Computed values

[SG4] PtCoSe4 [P2/m], +3% uniaxial strain along [010]: density of states N(E) averaged over approximately E_F ± 0.2 eV = 0.348 states/eV per atom
[r2SCAN meta-GGA] AlCu [Pm-3m], +2.4% biaxial strain in the (001) plane: density of states N(E) averaged over approximately E_F ± 0.2 eV = 0.267 states/eV per atom, average electron speed at the Fermi level = 9.408 10⁵ m/s, half-trace of the in-plane stress tensor (compression negative) = -0.712 GPa
[DFT (PBEsol)] Nb2AlC [R3m], on the lattice of Nb2GaC: density of states N(E) averaged over approximately E_F ± 0.2 eV = 0.380 states/eV per atom, average electron speed at the Fermi level = 4.880 10⁵ m/s
[HSE12s] TaN2F4 [P-1], +1.5% uniaxial strain along [001]: density of states N(E) averaged over approximately E_F ± 0.2 eV = 0.700 states/eV per atom
[r2SCAN meta-GGA] Ir4YCa [F-43m], +3% biaxial strain in the (001) plane: density of states N(E) averaged over approximately E_F ± 0.2 eV = 0.868 states/eV per atom, strain energy = 24.00 meV per atom, half-trace of the in-plane stress tensor (compression negative) = 6.997 GPa
[BLYP] Ga2Sc6N [Fm-3m]: density of states N(E) averaged over approximately E_F ± 0.2 eV = 0.849 states/eV per atom
[HSE06 hybrid DFT] Hf3VC4 [Pm-3m]: density of states N(E) averaged over approximately E_F ± 0.2 eV = 0.234 states/eV per atom, modulus of rigidity (Hill average) = 199.9 GPa, E_Hill = 476.3 GPa, single-crystal elastic constant C11 = 530.2 GPa, single-crystal elastic constant C12 = 121.0 GPa, single-crystal elastic constant C44 = 196.8 GPa
[SCAN] ordered ZnTe0.25Se0.75 [Pm-3m]: density of states N(E) averaged over approximately E_F ± 0.2 eV = 0.343 states/eV per atom